DFT results

Mn3FeNi2 in P4/mmm by BLYP (remark: doubtful: the cells may be in different spin or electronic states, so their differences needn't come from the stated change) => density of states within about 0.2 eV of the Fermi level 0.996 states/eV per atom, spin polarisation near the Fermi level -18.64 %, largest spin moment on one atom 3.488 μB
Si2CN4 in Aea2, +2.4% [100] uniaxial strain, lateral dimensions fixed by GFN1-xTB (tight binding) => lowest optical phonon at the zone centre (negative if imaginary) 134.8 cm⁻¹
Ag2InSnSb2 in R3m by optB88-vdW => density of states within about 0.2 eV of the Fermi level 0.427 states/eV per atom
Na2Mg2PAs in P4mm by DD-PBE0 => theoretical band gap 2.09 eV
TlCoCl3 (thallium cobalt trichloride) in P63/mmc, -1.6% isotropic strain within the (10-10) plane by TM => net moment 0.58 μB per atom
Zr2Al in I4/mcm by AM05 => energy of formation -0.32 eV per atom
MgTiAu4 in Cmmm by HSE06 => lowest optical phonon at the zone centre (negative if imaginary) 34.20 cm⁻¹
CsMg4SbBi2 in P4/mmm by HLE17 => hole mass (harmonic mean over directions) 0.392 m_e
C11b Cr2Al in I4/mmm, -0.8% biaxial strain in the (110) plane by HISS => lowest optical phonon at the zone centre (negative if imaginary) 275.0 cm⁻¹
La2FeAlO6 in I4/m, -1.5% isotropic strain within the (001) plane by HSE06 (remark: not the ground state) => volume 11.2 Å³ per atom
YSbV2O8 in P2 by HSE06 => theoretical band gap 3.50 eV
CuAgB2S4 in I-4, +1.2% biaxial strain in the (100) plane by r2SCANh => volume 15.3 Å³ per atom
Pb2CdSnSe4 in R3m, uniaxial [0001] strain of -0.8% by HSE06 => volume 27.1 Å³ per atom
TaNb2Co2Mo in Cmmm by MACE-MPA-0 (machine-learned potential) => bulk modulus 203 GPa
WSi in P4/nmm, uniaxial [100] strain of +1% by PET-OMAD-S (machine-learned potential) (remark: without LO-TO splitting) => top optical phonon 372 cm⁻¹
GaAl6P4As3 in R3m by r2SCAN => static permittivity 10.1
Ga2CS in I-42d, -2.4% isotropic strain within the (100) plane by PBEsol => energy relative to the unstrained cell 10.72 meV/atom, mean in-plane stress, positive in tension -4.712 GPa
Ti3MoCu2 in P4/mmm by LDA => density of states within about 0.4 eV of the Fermi level 1.117 states/eV per atom
AlCu in P6/mmm, uniaxial [1-100] strain of -2.4% by HSEsol => theoretical band gap 0.00 eV [experimental value: unstrained AlCu (body-centered orthorhombic): band gap 0 eV (metallic, no gap)]
V5Cu in Cmmm by PBEsol => energy of formation 0.07 eV per atom
ordered TaW1.5Mo0.5 in Amm2 by r2SCAN+SOC => energy of formation -0.11 eV per atom
YZnSn2 in P4/nmm by PBEsol => lattice constant a 4.306 Å, lattice constant c 9.664 Å, density 7.258 g/cm³, mean distance to the nearest neighbour 2.933 Å
PtNiGe in P4/nmm by r2SCAN => resistivity times mean free path, ρλ (along c) 35.40 10⁻¹⁶ Ω m²
VCo3Zn2 in P4/mmm by optB88-vdW => density of states within about 0.2 eV of the Fermi level 0.647 states/eV per atom